At the PBEsol on r²SCAN+rVV10 geometries level, an unsupported ultrathin film of rutile-phase TiO2 (P42/mnm) consisting of 6 cation planes parallel to (110) (p(2×1), clean surfaces, 1 Ce on Ti sites per 38 Å², dopants one cation layer below the surface) (remark: the same calculation in r2SCAN+rVV10 missed its lab check) shows a Ce segregation energy relative to the film centre, negative when favourable of -0.065 eV per Ce.